DFT results

Calculations on a sheet of β-GaS (space group P63/mmc) (2 layers) with PBEsol+D3 yield an EA of 3.85 eV.
Calculations on a (0001) film of AuAg3 (about 10 Å thick) with GGA-PBE (remark: doubtful) yield a density of states N(E) averaged over approximately E_F ± 0.2 eV of 0.207 states/eV per atom.
With r²SCAN, we obtain for the point defect V_Sb^× in MgAgAs-type LuNiSb (24-atom simulation cell, with respect to the elemental phases) (remark: doubtful: it includes the strain energy of another functional's geometry) an energy of formation of 4.67 eV.
Calculations on AgAl3 (space group #12) with GGA-PBE yield a density of states N(E) averaged over approximately E_F ± 0.2 eV of 0.315 states/eV per atom.